At the rev-vdW-DF2 level, Bi4SeS [P3m1] shows a density of states within about 0.4 eV of the Fermi level of 0.434 states/eV per atom.